- rubidium ytterbium fluoride RbYbF3 (Pm-3m, cubic): r²SCAN unscreened intraband plasma energy 1.44 eV, lowest plasmon frequency 0.99 eV, above-plasmon transparency window width 1.78 eV, absorptance averaged over the solar spectrum in the opaque limit 87 %, visible transmittance T_vis at a film thickness of 10 nm 97 %, interband ε2 averaged over 800–2500 nm 0.11
- K2InPu3O12 (C2): HSE calculated band-gap energy 2.2 eV
- zinc indium gallium chloride Zn2InGaCl6 (C2/c, monoclinic): r2SCAN+rVV10 mean Bader effective charge QB of Zn 1.17 e, mean Bader effective charge QB of In 0.82 e, mean Bader effective charge QB of Ga 0.78 e, mean Bader effective charge QB of Cl -0.66 e
- C10H28N32O8 (P-1, triclinic): r2SCAN+rVV10 hole effective mass mh* at 2° from [100] 6.6 m_e, hole effective mass at 21° from the normal to the ac plane 19 m_e
- strontium europium vanadium oxide SrEu2V2O8 (R-3m, rhombohedral): r²SCAN atomic volume 14 Å^3/atom
- Zr3Co2Pd (P4/mmm): r²SCAN bulk resistivity times mean free path along the axis where the product is largest 31.0 ×10⁻¹⁶ Ω m²
- YPt2Al2 (I4/mmm): r²SCAN (remark: metallic, and in good metals electrons carry most of the heat) B/G 4.76, P-wave velocity VP 4.26 km/s, transverse speed of sound 1.73 km/s, average elastic wave velocity vm 1.95 km/s, Debye temp. 220 K, κ_min 0.61 W m⁻¹ K⁻¹
- NaMgAsO4 (I-4): r²SCAN formation energy relative to the convex hull 45 meV atom⁻¹, cohesive energy (E_coh) 4.51 eV atom⁻¹, calculated density 2.92 g/cm³
- intermetallic Ta2Cr3Mn (R-3m, rhombohedral): r²SCAN (remark: With all its spins parallel, the crystal lies 7.6 meV per spin above this order in r2SCAN, which is far less than in the model. So its spins don't follow the model, and none of these values can be relied on) ΘCW -160 K
- RuIr2 (Immm): r²SCAN real part of the dielectric function at 633 nm -25, Im(ε) at 633 nm 43
- intermetallic V2Rh3Pd3 (Pmmm, orthorhombic): r²SCAN main component Vzz of the EFG tensor at V -0.76 ×10²¹ V/m², vanadium electric field gradient (EFG) asymmetry parameter 0.96, V NQCC (absolute value) 0.954 MHz, highest ν_NQR(V) 0.184 MHz
- intermetallic LaPt4Sn2 (I4/mcm, tetragonal): r²SCAN interband ε2 at 3 eV 15, interband ε2 at 5 eV 10